La₂CoNiSe₆ (R3̄, No. 148)
functional: PBE
mass density: 6.668 g cm⁻³
average nearest-neighbor distance: 2.576 Å
cell length a: 7.244 Å
c: 14.29 Å
average nearest-neighbor distance at the 2-coordinate Se site: 2.484 Å